First-principles data

According to r²SCAN, a Sb substitutional on Ge in Ge₃N₄ (trigermanium tetranitride) in No. 220 (1/12 substitution) (remark: doubtful: it includes the strain energy of another functional's geometry) has a ΔE_sub of 3.41 eV.

According to GGA-PBEsol, a Hf substitutional on Sc in MgCu2-type ScNi₂ (1/8 substitution) has a ΔE_sub of 0.09 eV.

At the PET-OMat-S (machine-learned potential) level, a Bi substitutional on Sn in NaCl-type tin monophosphide (1/16 substitution) shows a ΔE_sub of 0.34 eV.

According to r²SCAN, As substituting for Si in A15 Mo3Si in Pm-3n (1 in 8) has a ΔE_sub of 1.15 eV.

According to GGA-PBEsol, a Pt substitutional on Rh in LiRh₂As (lithium rhodium arsenide) in No. 225 (1/16 substitution) has a ΔE_sub of 0.74 eV.

According to GGA-PBE, an In substitutional on Zn (site 5 of 6) in Zn₆S₅Te in No. 8 (1/12 substitution) has a ΔE_sub of 1.32 eV.

At the GGA-PBE level, a Cr substitutional on W (next to 4 Mo and 4 W) in W₃Mo₄ intermetallic in No. 160 (1/12 substitution) (remark: doubtful: it includes the strain energy of another functional's geometry) shows a ΔE_sub of 0.34 eV.

At the GGA-PBE level, S substituting for N (next to 1 Al and 5 Sc) in Sc3AlN4 in Cmmm (1 in 16) (remark: doubtful: it includes the strain energy of another functional's geometry) shows a ΔE_sub of 1.70 eV.